Calculated properties

According to PBEsol ΔSCF on r2SCAN geometries, a Ca–Ti defect pair (Ca(Hf)–Ti(Hf)) in monoclinic HfO2 (space group P21/c, monoclinic) (charge -2, atom: Ti with 7 O at 1.78 to 2.56 Å, part of the defect) (remark: such values missed their lab check, which had only other elements) has a core-level Ti 2p binding-energy shift (relative to Ti on Hf's site at charge 0) of -0.56 eV. At the r2SCAN+rVV10 level, the band of the antisymmetric N-C stretch of CH3 bonded to N (mixed with the rock of CH3 bonded to N; the 2nd highest in wavenumber of 3 such; one mode per cell) at the reacting site after the step Hf(NMe2)4 → Hf(NMe2)3* + NMe2* on AlN(10-10), clean surface (0.9 nm² cell) (remark: the product may have lower forms) shows a harmonic wavenumber of 1138 cm-1. According to optB88-vdW//rev-vdW-DF2, the reaction Si2H6* → 2 SiH3* on Ni/Si-terminated NiSi(111) precovered with 2.6 PF3 per nm² (1.16 nm² cell) (remark: the same calculation in rev-vdW-DF2 missed its lab check on clean surfaces' barriers; the surface itself rearranges; the layer rearranges into a higher form than its reference, and a lower one may exist) has an activation barrier from the adsorbed reactant of 0.85 eV and a reverse activation barrier from the separately adsorbed products of 2.35 eV. According to DFT-HSE06, a Zr–H defect pair (Zr(Al)–H(i)) in alpha-Al2O3 (space group R-3c, rhombohedral) (charge -2, spin 1, about C3 symmetry, nucleus: H with 1 Al at 1.61 Å and 1 Zr at 1.78 Å, part of the defect, 1.78 Å from the atom with the most spin) has an isotropic ¹H hyperfine coupling a of -16.9 MHz, an axial ¹H hyperfine coupling b (A∥ = a + 2b) of 5.31 MHz, a net spin on the atom (in its Voronoi cell) of 0.128 electrons, a net s spin on the atom (in its PAW sphere) of -0.008 electrons and a net p spin on the atom (in its PAW sphere) of 0.003 electrons. According to DFT-HSE06, a near-interface hydrogen interstitial in SiO2/4H-SiC(11-20) (4.3 Å into the amorphous SiO2 from interface 1, bonded to 1 O at charge +1, bonded to 1 Si at charge -1) (remark: one site in one model) has a net spin moment (charge state +1) of 0.00 μB, a length of the H atom's shortest bond, to O (charge state +1) of 0.966 Å and an intrinsic atomic orbital (IAO) charge of the H atom (charge state +1) of 0.39 e. At the DFT-r2SCAN level, a Zn atom (bonded to 4 O; 3.99 Å from the defect) at an O vacancy (charge 0; the missing O was bonded to 4 In; nearest metals In at 1.4 Å, In at 2.0 Å, In at 2.4 Å, In at 2.8 Å and Zn at 3.7 Å) in amorphous indium-zinc oxide (2:1 In:Zn) (remark: such values missed their lab check; a learned potential made the glass) shows a quadrupole coupling C_Q of ⁶⁷Zn of -21.9 MHz and a field-gradient asymmetry η of 0.09. According to PBEsol on r2SCAN geometries, vacancy-mediated vanadium diffusion in ruthenium silicide RuSi (space group Pm-3m, cubic) (on Si's site, paired with a vacancy of Si, rich limits set by the pure elements or spontaneous vacancies, ignoring other compounds) (remark: the same calculation in r2SCAN missed its lab check; the lone guest isn't fully relaxed; a moment differs between the k-meshes; diffusion in real samples may be far faster) has an activation energy of diffusion with equilibrium vacancies (Ru-rich) of 3.77 eV and an activation energy of diffusion with equilibrium vacancies (Si-rich) of 4.69 eV. At the HSE06-D3(BJ)//r2SCAN+rVV10 level, the etch step (*C)2(*CH)CH + OH(g) → (*C)2(*CH)C• + H2O(g) (OH• taking H) on diamond(100)-(2×1), with one H on each dimer atom (1.01 nm² cell) (remark: not checked against measurements) shows an adsorption energy before reaction (negative if bound) of -0.15 eV, a reaction energy (from the separated reactants to the separated products) of -0.63 eV, a reaction energy (from the separated reactants to the adsorbed products, before desorption) of -0.94 eV and a desorption energy of the gaseous product of 0.31 eV. According to rev-vdW-DF2, the band of the bend of OH bonded to Si (mixed with the Si-O stretch of OH bonded to Si; motion of the slab's own bonds; one mode per cell) at the reacting site before the step O-H* + SiH3(NiPr2) → O-SiH3* + HNiPr2 on α-cristobalite SiO2(101) with a single-silanol density of 4.9 nm⁻² (1.6 nm² cell) (remark: not checked against measurements) has an infrared intensity (per cell, field normal to the surface) of 11 km/mol. At the HSE06 on r2SCAN geometries level, C-doped BP (F-43m, 6.7×10²⁰ cm⁻³, 1.56% of P sites substituted) (periodic array of neutral dopants, at the undoped r2SCAN lattice, no spin-orbit coupling) (remark: this method missed its lab check) shows a calculated change in the band gap (undoped host with as many holes in jellium) of -0.015 eV, an optical effective mass (undoped host with as many holes in jellium) of 0.394 m_e and a unscreened plasma energy (undoped host with as many holes in jellium) of 1.53 eV. According to RPBE//rev-vdW-DF2, the reaction Ir(CH2CHCH2)3* → Ir(CH2CHCH2)2* + CH2CHCH2* on Ir(111) precovered with 3.7 CH3C per nm² (1.61 nm² cell) has a reverse activation barrier from the separately adsorbed products of 3.05 eV and an energy of the transition state relative to the gas-phase reactant of 2.36 eV. At the DFT-HSE06 level, a N-for-O substitution (N(O)) in argutite (GeO2) (net spin 1 μB at charge +2 and 0 μB at charge +1, in a metastable form at charge +2) (remark: one charge is never the lowest (negative U); such energies were too low in their lab check) shows a vertical emission energy if radiative (electron capture at charge +2) of 1.05 eV and a vertical photoionization energy (hole release from charge +2) of 2.72 eV.